Computed values

[ωB97M-V//ωB97X-D3(BJ)] gaseous Cu(OH)2, name: dihydroxocopper (remark: not checked against measurements): adiabatic ionization energy = 10.26 eV
[r²SCAN + Boltzmann transport with electron-phonon scattering] Au2Ba (P6/mmm, #191) (remark: this method missed its lab check): ρ_ph along the a axis at 295 K = 15.3 micro-ohm cm, c-axis phonon-limited resistivity at 295 K = 31.4 micro-ohm cm, 295 K lattice-scattering resistivity ρ_ph (harmonic mean over the three principal axes) = 18.5 micro-ohm cm, carrier mean free path of the electrons at 295 K, as the ρλ product over the electron-phonon resistivity = 13.0 nm
[LAK on r²SCAN geometries] zinc-blende SiC (3C, F-43m) containing 7.6×10²⁰ Bi atoms/cm³ in place of 1.56% of the Si atoms, periodically doped with neutral impurities, r2SCAN cell parameters from before doping, excluding SOC (remark: not checked against measurements): relative band velocity at E_F (doped/undoped, with the dopant-array band-folding correction) = 0.99, retained spectral weight (unfolded band, Fermi surface) = 99 %, fraction of the band's weight on bismuth at the Fermi surface = 2.8 %, contribution of the replaced host atom to the band at the Fermi surface before doping = 1.2 %
[ωB97X-D3(BJ)] gaseous ReMe4, name: tetramethylrhenium: central atom–ligand distance d(Re–C) = 2.051 angstrom, smallest ∠(C–Re–C) = 108 deg, θ_max(C–Re–C) = 110 deg
[PBEsol] Pt (Fm-3m, #225), sheared along [110] on (001), cell otherwise free to relax (remark: sensitive to the electronic smearing): shear stress (true) at 1.4% applied shear strain = 0.99 GPa, shear stress (true) at 3.5% applied shear strain = 2.42 GPa
[transition-state theory on PBEsol with r²SCAN+rVV10's prefactor] lone Al adatom on Al(111) strained biaxially by −3% (remark: not checked against measurements; only a scale, as the barrier is under 3 kT): adatom hop rate per path along the easy diffusion direction at 25 °C = 1.7e+12 s⁻¹, adatom hop rate per path along the easy diffusion direction at 100 °C = 1.9e+12 s⁻¹, adatom hop rate per path along the easy diffusion direction at 250 °C = 2.2e+12 s⁻¹, adatom hop rate per path along the easy diffusion direction at 400 °C = 2.4e+12 s⁻¹
[ωB97M-V//r²SCAN+rVV10] SO2/α-quartz SiO2(0001), geminal silanol density 9.7 nm⁻², adsorbed without dissociation, 0.70/nm² (remark: the same calculation in r2SCAN+rVV10 missed its lab check): adsorption energy E_ads (negative = exothermic) = -0.30 eV
[PBEsol ΔSCF on r²SCAN+rVV10 geometries] pristine W(110), surface W atom (bonded to 10 W, and to Cl of the adsorbate; level with the adsorbate-free surface's top heavy atom; one of 2 alike) beside reacted AlMe2Cl (split into C2H6Al (on W) and Cl (on W)), θ = 0.88 nm⁻² (remark: its lab check passed, but had no case like this; other products may be lower): tungsten 4f7/2 electron binding energy below the Fermi level after calibration against a single experimental peak = 31.26 eV, tungsten 4f7/2 core-electron binding energy shift (ΔCEBE) from the same level in the substrate = -0.13 eV
[HSE06] H at an interstitial site near the interface between HfO2/SiO2 and strained Si0.75Ge0.25(001) (in-plane lattice parameter of Si), 0.4 Å inside Si0.75Ge0.25 from interface 4, where its bottom (001) surface meets SiO2, bonds to 2 Si in charge state +1 and to 1 Si in charge state -1 (remark: one site in one model; this method missed its lab check): isotropic hyperfine coupling constant A_iso of the 29Si nucleus with the most spin density, charge state 0 = -221.0 MHz
[r²SCAN + Boltzmann transport with a constant relaxation time] C15 CaPd2 (Fd-3m), r2SCAN structure (remark: this method missed its lab check on Hall coefficients for a constant mean free path): 295 K ordinary Hall coeff. (low field, − for electrons, + for holes) = -0.350 ×10⁻¹⁰ m³/C
[TASK] hydrogen interstitial near the heterointerface of an amorphous HfO2 film on amorphous In3GaZn2O8, 3.6 Å from interface 2 in a-In3GaZn2O8, bonded to 1 O for q = +1 and to 1 In for q = -1 (remark: one site in one model; shallow levels aren't counted): stable charge q between the valence and conduction band edges of a-In3GaZn2O8 = 1 e
[r²SCAN+rVV10] tetragonal (P42/nmc) ZrO2 with Sr on 6.25% of the cation sites and Mo on 6.25% of the cation sites, stress-free, one quasi-random Zr28Sr2Mo2O64 cell (remark: not checked against measurements): orientationally averaged ε_∞ = 5.10
[r²SCAN with semicore states] a-InGaZnO4 model prepared by cooling at 3 K/ps, O atom (bonded to 1 In and 2 Ga at 1.84 to 2.19 Å), undefected host, quenched structure no. 2 (remark: such values missed their lab check; a learned potential made the glass): ¹⁷O quadrupole coupling constant (C_Q) = 5.37 MHz
[HSE06] monoclinic HfO2 (P21/c), Al on Hf's site next to N on O's site, in its lowest form at each charge (remark: the supercell may bias an open shell's anisotropy; not checked against measurements): formation energy relative to the unstrained crystal at -1.5% hydrostatic volume strain, charge +3, Fermi energy at the valence band edge = 9 meV, formation energy relative to the unstrained crystal at +1.5% hydrostatic volume strain, charge +3, Fermi energy at the valence band edge = -67 meV, change in defect formation energy at -2% biaxial strain in the (001) plane for charge state +3, with the Fermi level at the VBM = -13 meV, change in defect formation energy at +2% biaxial strain in the (001) plane for charge state +3, with the Fermi level at the VBM = -215 meV, ΔE^f (q = +3, E_F = E_v, σ ∥ [100], ε = -1%) = -33 meV, ΔE^f (q = +3, E_F = E_v, σ ∥ [100], ε = +1%) = 4 meV
[rev-vdW-DF2] *MoO2F2 → *MoOF2 + *O over Mo(110) (remark: it probably has a faster way to split): breaking Mo-O bond distance at the TS = 2.65 angstrom, imaginary frequency of the transition state (magnitude, rigid slab) = 10 cm⁻¹, q_Bader(ads) at the TS = -1.98 e, ZPE correction to E_a,fwd = -0.02 eV
[ωB97M-V//ωB97X-D3(BJ)] the gas-phase dissociative electron attachment e⁻ + pyrazole → C3H3N2⁻ (SMILES C1=C[N]N=C1) + H (remark: not checked against measurements): thermodynamic threshold (T = 0 K) = 1.76 eV
[PBEsol on r²SCAN geometries] monoclinic HfO2(010) between Mo(110) electrodes, model's 3 Hf atoms bonded to five O and one Mo in the monoclinic HfO2(010) in a stack (remark: atoms' shifts narrowly missed their lab check; one small model of the interface; the shift's zero is unsure by a few tenths of an eV; the frozen core made Hf's shifts 21% too large in test molecules): average hafnium 4f binding-energy shift without final-state effects, measured from the mean line position in monoclinic HfO2(010) at a distance of 3 to 5.5 Å from the metal = -0.50 eV, lowest initial-state Hf 4f XPS chemical shift, referenced to the average peak position in monoclinic HfO2(010) between 3 and 5.5 Å from the metal = -0.57 eV, highest initial-state ΔE_B(Hf 4f) relative to the mean E_B between 3 and 5.5 Å from the metal in monoclinic HfO2(010) = -0.44 eV
[PBEsol ΔSCF on r²SCAN+rVV10 geometries] pristine Cu(111), C atom (in C2H5; bonded to 2 H and C, and to 3 Cu of the surface) of reacted ZnEt2 (split into C2H5Zn (on Cu) and C2H5 (on Cu)), θ = 0.67 nm⁻² (remark: not checked against measurements; other products may be lower): core-level C 1s binding-energy shift (relative to C bonded to 2 H, C and Zn in gaseous ZnEt2, after adding the adsorbate-free surface's work function) = -0.85 eV
[rev-vdW-DF2] supported W_3 cluster on a (2×1)-reconstructed Si0.5Ge0.5(100) slab with fully H-capped dimers (one H on each of the two atoms), lowest-energy motif found, surface reactions not excluded (remark: the same calculation in r2SCAN+rVV10 missed its lab check; an atom lies within the surface; it reacts with the surface, and a lower structure may well be missing): cluster binding energy per atom vs. separated adatoms on the surface (positive = bound) = 1.40 eV, E/atom above the bulk metal = 2.36 eV, E_b/n relative to isolated gas-phase atoms (positive = bound) = 6.37 eV
[PBEsol] Si(100)-(2×1)-H phase with all dimers doubly occupied as H–Si–Si–H, band of the Si-H stretch of SiH bonded to three Si (8 modes per cell), computational cell 1.2 nm² in area (remark: not checked against measurements): infrared intensity per cell for polarization perpendicular to the surface = 110 km/mol
[LAK on r²SCAN geometries] non-crystalline Ga-Zn oxide of metal composition Ga:Zn = 2:1, H atom (neighbours Ga at 1.58 Å (which has 3 O), Zn at 1.92 Å (3 O); nearest O at 2.53 and 2.62 Å) at an O vacancy holding one H (charge 0; as H on metal; the missing O was bonded to 2 Ga and 1 Zn; nearest metals Ga at 1.9 Å, Ga at 2.0 Å, Zn at 2.1 Å, Ga at 2.6 Å and Zn at 3.1 Å) (remark: not checked against measurements; a learned potential made the glass; this form is never the stable one in HSE06): isotropic part of the ¹H hyperfine tensor = 5.7 MHz, ¹H hyperfine coupling tensor principal component (smallest in magnitude) = 4.7 MHz, intermediate-magnitude principal value of the ¹H hyperfine tensor = 4.9 MHz, principal ¹H hyperfine coupling constant of greatest magnitude = 7.5 MHz
[PBE0-D3(BJ)//ωB97X-D3(BJ)] fragmentation of an isolated RuCl2(CO)2 molecule into RuCl2(CO)⁻ and CO upon electron attachment (remark: not checked against measurements): thermodynamic threshold (T = 0 K) = -1.38 eV
[harmonic transition-state theory on r²SCAN+rVV10//rev-vdW-DF2] reaction Ni(iPr-dad)* → Ni* + iPr-dad* on Ni-terminated δ-Ni2Si(100) (axes b < a < c), iPr-dad: 1,4-diisopropyl-1,4-diazabutadiene (remark: the same calculation in rev-vdW-DF2 missed its lab check on barriers; an earlier saddle may be higher): log10 of the forward rate constant in s⁻¹ at 200 °C = 6.0, log10 of the forward rate constant in s⁻¹ at 300 °C = 7.3, log10 of the forward rate constant in s⁻¹ at 400 °C = 8.2, log10 of the backward rate constant in site⁻¹ s⁻¹ at 300 °C and unit coverages = 8.7
[r2SCAN] V_OH defect (one H inside an O vacancy) in a-In-Ga-Zn-O with In:Ga:Zn = 1:2:1 (remark: a learned potential made the glass; not checked against measurements): σ(ΔE) over sites per H for vacancy filling from H2(g), q_empty = 0, q_filled = +1, E_F = E_CBM = 0.30 eV, σ(ΔE) over sites per H for vacancy filling from H2(g), q_empty = +2, q_filled = +1, E_F = E_CBM = 0.53 eV
[transition-state theory on ωB97M-V//r²SCAN+rVV10] amorphous Al2O3 surface with an OH density of 7.2 nm⁻², tricarbonyl(cycloheptatriene)molybdenum adsorbed, at a gas pressure of 10 Pa, in a 1.11 nm² simulation cell (remark: not checked against measurements; one patch of a glass that a learned potential made; the slab has a lower form): log10 of the equilibrium fractional coverage by the intact molecule at 250 °C, ignoring reactions = -4.6
[transition-state theory on ωB97M-V//PBE0-D3(BJ)] gas-phase reaction HfCl3(NHMe) → HfHCl3 + HN=CH2 (remark: not checked against measurements; the saddle lies below the separated products): log10(k∞/s⁻¹) at 200 °C = -7.9, log10(k∞/s⁻¹) at 300 °C = -4.3, log10(k∞/s⁻¹) at 400 °C = -1.7
[r2SCAN] Au substituting for Ru in amorphous Ru50Ta50, averaged over sites (remark: a learned potential made the glass): Au Bader charge = -1.15 e, atomic volume of Au from Bader analysis = 19.0 Å³, magnetic moment of Au = 0.0 μ_B, NN distance around Au = 2.63 angstrom
[ωB97M-V//r²SCAN+rVV10] sixfold-coordinated site on ScF3(100), reaction Sc* + 3 F* + SiCl4(g) → Sc vacancy + ScF2Cl(g) + SiFCl3(g) at a top Sc atom (originally bonded to 6 F), periodic surface cell, 1.62 nm² in area (remark: r2SCAN+rVV10 missed its lab check on which materials etch; includes a rearrangement of the surface; the vacancy's form may be peculiar to r2SCAN+rVV10): overall reaction energy per atom removed = 4.17 eV
[LAK on r²SCAN geometries] amorphous In2O3, H atom (neighbours In at 1.83 Å (which has 5 O), In at 1.86 Å (4 O); nearest O at 2.43 and 2.75 Å; H at 2.09 Å) at an O vacancy holding two H (charge 0; as two H on metals; the missing O was bonded to 4 In; nearest metals In at 1.8 Å, In at 2.4 Å, In at 2.5 Å, In at 3.1 Å and In at 3.7 Å) (remark: such values missed their lab check, which had only other elements; a learned potential made the glass): ²H quadrupolar coupling constant (C_Q) = 0.071 MHz, EFG asymmetry parameter η = 0.28
[PBEsol on rescaled r²SCAN geometries] CoSi2 (Fm-3m, #225), freestanding 1.01-nm-diameter nanowire oriented along the [110] direction, 24-atom Co8Si16 repeat unit (remark: this method missed its lab check on elements' work functions; run without spin, though it may be magnetic): work function = 4.71 eV
[r²SCAN+rVV10] Ru/o-Hf0.5Zr0.5O2/Ru stack in short circuit ((111)-oriented Pca2_1 film, (0001)-oriented metal), 6 cation planes thick, ordered alloy, at +1% biaxial strain, hcp Ru strained to fit the film, abrupt single-domain model, polarization counted from cubic fluorite, planes counted from the interface that the polarization points away from (remark: not checked against measurements): out-of-plane polar off-centering of cations relative to anions in cation plane 1 = 0.15 angstrom, out-of-plane polar off-centering of cations relative to anions in cation plane 2 = 0.18 angstrom, out-of-plane polar off-centering of cations relative to anions in cation plane 3 = 0.17 angstrom, out-of-plane polar off-centering of cations relative to anions in cation plane 4 = 0.17 angstrom, out-of-plane polar off-centering of cations relative to anions in cation plane 5 = 0.17 angstrom, out-of-plane polar off-centering of cations relative to anions in cation plane 6 = 0.22 angstrom
[PBEsol ΔSCF on HSE06 geometries] SiO2 on Si(001) under 1.5% biaxial tension, O atom (bonded to 2 Si at 1.63 Å with an angle of 151°; 6.0 Å from the defect's centre; 5.0 Å into the amorphous SiO2 from the interface) at interstitial H (charge +1; 4.7 Å into the amorphous SiO2 from the interface) in a stack (remark: atoms' shifts narrowly missed their lab check; one small model of the interface): O 1s chemical shift relative to the same atom in the absence of the defect = 0.42 eV, O 1s binding-energy shift excluding final-state screening, vs. the same atom with no defect = 0.41 eV, final-state term of ΔE_B(O 1s) relative to the same atom in the defect-free model = 0.01 eV